- Ru-Ag-Zn compound RuAgZn₂ (P4/mmm), same cell size and shape as RuCuZn₂: LDA (remark: doubtful) Fermi velocity averaged over the Fermi surface 5.644 10⁵ m/s
- ordered Ga₀.₅Al₀.₅N (R3m): r2SCAN formation energy from the elements -1.17 eV atom⁻¹